First-principles data

trigonal InGaNAs(11-20) slab (P3m1), slab thickness = 5.6 Å / GGA-PBE / mean nearest-neighbour distance 2.171 angstrom / slab thickness between the outermost nuclei 4.786 angstrom / shortest interatomic contact 1.913 angstrom
rhombohedral TiNbC2(11-20) slab (R-3m), slab thickness = 6.2 Å / GGA-PBEsol / mean nearest-neighbour distance 2.074 angstrom / slab thickness between the outermost nuclei 4.593 angstrom / shortest interatomic contact 2.036 angstrom
L11 CoPt(10-10) slab (R-3m), slab thickness = 6.2 Å / GGA-PBE / mean nearest-neighbour distance 2.506 angstrom / slab thickness between the outermost nuclei 5.092 angstrom / shortest interatomic contact 2.415 angstrom
tetragonal Na4SnS4(001) slab (P-421c), slab thickness = 6.9 Å / GGA-PBEsol / mean nearest-neighbour distance 2.570 angstrom / slab thickness between the outermost nuclei 6.042 angstrom / shortest interatomic contact 2.383 angstrom
orthorhombic Hf2ZrC3(001) slab (Immm), slab thickness = 9.8 Å / LDA / mean nearest-neighbour distance 2.204 angstrom / slab thickness between the outermost nuclei 7.992 angstrom / shortest interatomic contact 2.149 angstrom
monoclinic Hf2ZrTiS8 (P2/m), two-dimensional (2D) nanosheet, 1-layer / r2SCAN+D3(BJ) / mean nearest-neighbour distance 2.498 angstrom / vertical height h between the lowest and highest atoms 2.944 angstrom / a 3.600 angstrom / b 12.44 angstrom
orthorhombic Sc3InAlN5(010) slab (Imm2), slab thickness = 9.0 Å / r²SCAN / mean nearest-neighbour distance 2.163 angstrom / slab thickness between the outermost nuclei 6.874 angstrom / shortest interatomic contact 2.042 angstrom
trigonal CdHgTe2(11-20) slab (P3m1), slab thickness = 11.7 Å / GGA-PBE / mean nearest-neighbour distance 2.819 angstrom / slab thickness between the outermost nuclei 9.750 angstrom / shortest interatomic contact 2.775 angstrom
In3GaAs2Sb2 (Cm), (010) surface, 8.8 Å film / r²SCAN / mean nearest-neighbour distance 2.594 angstrom / slab thickness between the outermost nuclei 7.498 angstrom / shortest interatomic contact 2.424 angstrom
Sc2PtZn, (110) thin film, thickness ~9 Å, Lu replacing the outermost Sc atoms / GGA-PBEsol / mean nearest-neighbour distance 2.768 angstrom / vertical height h between the lowest and highest atoms 7.423 angstrom / nearest-neighbor distance between a substituted site and the rest of the film 2.837 angstrom
orthorhombic W2Co2CSe(100) slab (Pmn21), slab thickness = 7.6 Å / GGA-PBEsol / mean nearest-neighbour distance 2.089 angstrom / slab thickness between the outermost nuclei 6.955 angstrom / shortest interatomic contact 1.850 angstrom
tetragonal TaNb4N5(001) slab (I4/m), slab thickness = 4.3 Å / GGA-PBEsol / mean nearest-neighbour distance 2.147 angstrom / slab thickness between the outermost nuclei 2.493 angstrom / shortest interatomic contact 2.015 angstrom
Pd2GeSi (P21), (001) surface, 10.7 Å film / GGA-PBE (remark: doubtful: the cells may differ in a second way, such as a distortion that only some of them made, so their differences needn't come from the stated change) / mean nearest-neighbour distance 2.453 angstrom / slab thickness between the outermost nuclei 9.360 angstrom / shortest interatomic contact 2.365 angstrom
monoclinic Ga2Al3P2As3(010) slab (Cm), slab thickness = 5.9 Å / GGA-PBEsol / mean nearest-neighbour distance 2.377 angstrom / slab thickness between the outermost nuclei 4.476 angstrom / shortest interatomic contact 2.325 angstrom
YPtCd, (110) thin film, thickness ~8 Å, Hg replacing the outermost Cd atoms / GGA-PBEsol / mean nearest-neighbour distance 2.831 angstrom / vertical height h between the lowest and highest atoms 5.535 angstrom / nearest-neighbor distance between a substituted site and the rest of the film 2.969 angstrom
perovskite LaLuO3(100) slab, slab thickness = 11.8 Å / LDA / mean nearest-neighbour distance 2.167 angstrom / slab thickness between the outermost nuclei 10.44 angstrom / shortest interatomic contact 2.045 angstrom
CsCl-type FeRh(110) slab, slab thickness = 4.3 Å / GGA-PBE / mean nearest-neighbour distance 2.522 angstrom / slab thickness between the outermost nuclei 2.138 angstrom / shortest interatomic contact 2.522 angstrom
tetragonal NaC(110) slab (I41/acd), slab thickness = 12.0 Å / GGA-PBE / mean nearest-neighbour distance 1.909 angstrom / slab thickness between the outermost nuclei 10.53 angstrom / shortest interatomic contact 1.262 angstrom
orthorhombic MoGeSi(010) slab (Cmmm), slab thickness = 8.1 Å / GGA-PBE / mean nearest-neighbour distance 2.562 angstrom / slab thickness between the outermost nuclei 7.169 angstrom / shortest interatomic contact 2.423 angstrom
rhombohedral BiSb(11-20) slab (R3m), slab thickness = 6.7 Å / GGA-PBEsol / mean nearest-neighbour distance 2.859 angstrom / slab thickness between the outermost nuclei 4.219 angstrom / shortest interatomic contact 2.760 angstrom
orthorhombic HfTiC(100) slab (Cmmm), slab thickness = 14.1 Å / GGA-PBE / mean nearest-neighbour distance 2.165 angstrom / slab thickness between the outermost nuclei 13.18 angstrom / shortest interatomic contact 2.048 angstrom
orthorhombic TiVSi4(110) slab (F222), slab thickness = 4.0 Å / GGA-PBEsol / mean nearest-neighbour distance 2.482 angstrom / slab thickness between the outermost nuclei 2.336 angstrom / shortest interatomic contact 2.428 angstrom
FeCoB2 (Pmn21), (100) surface, 6.0 Å film / GGA-PBEsol / mean nearest-neighbour distance 1.917 angstrom / slab thickness between the outermost nuclei 4.408 angstrom / shortest interatomic contact 1.774 angstrom
ZrTiO4 (P21/m), (010) surface, 5.8 Å film / GGA-PBEsol / mean nearest-neighbour distance 1.855 angstrom / slab thickness between the outermost nuclei 5.119 angstrom / shortest interatomic contact 1.797 angstrom